Simulation summary

Crystal & System & Method & Ground-state Bader charge of Ir [e] & q$_{Bader}$(Ir) with the core hole (hole charge included) [e] \\
\hline
Ir(111) surface with a 1/4 ML (2×2) oxygen overlayer in fcc hollow sites & surface Ir atom (bonded to O and 9 Ir, and to Zr of the adsorbate; 1.2 Å below the adsorbate-free surface's top heavy atom) beside intact adsorbed ZrCl4, 0.98 nm⁻² coverage & r²SCAN on r²SCAN+rVV10 geometries & -0.05 & -0.19 \\